Au2Be3 in Cmcm, start: r²SCAN
functional: G₀W₀@r2SCAN
excited-electron lifetime at 2 eV from one-shot GW: 11.4 fs
G₀W₀ IMFP for 2 eV electrons: 8.7 nm
G0W0 quasiparticle lifetime of holes 2 eV below the Fermi level: 10.2 fs
hole IMFP at 2 eV (G0W0): 9.2 nm
G₀W₀ IMFP for 5 eV electrons: 2.8 nm

TiTaC₂ in R3̄m
functional: G₀W₀@r2SCAN
excited-electron lifetime at 2 eV from one-shot GW: 8.0 fs
G₀W₀ IMFP for 2 eV electrons: 3.9 nm
G₀W₀ IMFP for 5 eV electrons: 0.8 nm
G0W0 quasiparticle lifetime of holes 2 eV below the Fermi level: 14.5 fs
hole IMFP at 2 eV (G0W0): 10.5 nm

AgTiS₂ in P6₃/mmc, start: r²SCAN
functional: G₀W₀@r2SCAN
excited-electron lifetime at 2 eV from one-shot GW: 1.8 fs
G₀W₀ IMFP for 2 eV electrons: 0.5 nm
G0W0 quasiparticle lifetime of holes 2 eV below the Fermi level: 11.9 fs
hole IMFP at 2 eV (G0W0): 3.9 nm
G₀W₀ IMFP for 5 eV electrons: 0.9 nm

Pt₅Te₄ in P2₁/c
functional: G₀W₀@r2SCAN
excited-electron lifetime at 2 eV from one-shot GW: 7.5 fs
G₀W₀ IMFP for 2 eV electrons: 2.7 nm
G₀W₀ IMFP for 5 eV electrons: 1.1 nm
G0W0 quasiparticle lifetime of holes 2 eV below the Fermi level: 8.8 fs
hole IMFP at 2 eV (G0W0): 1.4 nm

Hf₄CN₃ in P4/mmm, start: r²SCAN
functional: G₀W₀@r2SCAN
excited-electron lifetime at 2 eV from one-shot GW: 8.8 fs
G₀W₀ IMFP for 2 eV electrons: 8.7 nm
G0W0 quasiparticle lifetime of holes 2 eV below the Fermi level: 10.1 fs
hole IMFP at 2 eV (G0W0): 7.9 nm
G₀W₀ IMFP for 5 eV electrons: 1.3 nm

Ir₃Si₄ in Pnma
functional: G₀W₀@r2SCAN
excited-electron lifetime at 2 eV from one-shot GW: 17.8 fs
G₀W₀ IMFP for 2 eV electrons: 4.4 nm
G₀W₀ IMFP for 5 eV electrons: 1.6 nm
G0W0 quasiparticle lifetime of holes 2 eV below the Fermi level: 13.7 fs
hole IMFP at 2 eV (G0W0): 3.4 nm

Heusler LiAg₂Sn in Fm3̄m
functional: G₀W₀@r2SCAN
excited-electron lifetime at 2 eV from one-shot GW: 29.4 fs
G₀W₀ IMFP for 2 eV electrons: 24.0 nm
G₀W₀ IMFP for 5 eV electrons: 4.1 nm
G0W0 quasiparticle lifetime of holes 2 eV below the Fermi level: 8.8 fs
hole IMFP at 2 eV (G0W0): 8.0 nm

HfGeSi in Cmcm
functional: G₀W₀@r2SCAN
excited-electron lifetime at 2 eV from one-shot GW: 15.9 fs
G₀W₀ IMFP for 2 eV electrons: 9.6 nm
G₀W₀ IMFP for 5 eV electrons: 1.5 nm
G0W0 quasiparticle lifetime of holes 2 eV below the Fermi level: 19.0 fs
hole IMFP at 2 eV (G0W0): 11.1 nm

MnP-type PtGe in Pnma, start: r²SCAN
functional: G₀W₀@r2SCAN
excited-electron lifetime at 2 eV from one-shot GW: 9.3 fs
G₀W₀ IMFP for 2 eV electrons: 7.1 nm
G0W0 quasiparticle lifetime of holes 2 eV below the Fermi level: 13.0 fs
hole IMFP at 2 eV (G0W0): 5.6 nm
G₀W₀ IMFP for 5 eV electrons: 2.3 nm

Sc₃AsSe in R3m, start: r²SCAN
functional: G₀W₀@r2SCAN
excited-electron lifetime at 2 eV from one-shot GW: 3.7 fs
G₀W₀ IMFP for 2 eV electrons: 0.8 nm
G0W0 quasiparticle lifetime of holes 2 eV below the Fermi level: 4.4 fs
hole IMFP at 2 eV (G0W0): 1.5 nm
G₀W₀ IMFP for 5 eV electrons: 0.4 nm

yttrium tritelluride (YTe₃) in I4₁/amd
functional: G₀W₀@r2SCAN
excited-electron lifetime at 2 eV from one-shot GW: 17.3 fs
G₀W₀ IMFP for 2 eV electrons: 10.8 nm
G₀W₀ IMFP for 5 eV electrons: 1.9 nm
G0W0 quasiparticle lifetime of holes 2 eV below the Fermi level: 9.1 fs
hole IMFP at 2 eV (G0W0): 4.0 nm

CdI2-type titanium ditelluride
functional: G₀W₀@r2SCAN
excited-electron lifetime at 2 eV from one-shot GW: 3.2 fs
G₀W₀ IMFP for 2 eV electrons: 0.8 nm
G₀W₀ IMFP for 5 eV electrons: 1.7 nm
G0W0 quasiparticle lifetime of holes 2 eV below the Fermi level: 6.9 fs
hole IMFP at 2 eV (G0W0): 2.9 nm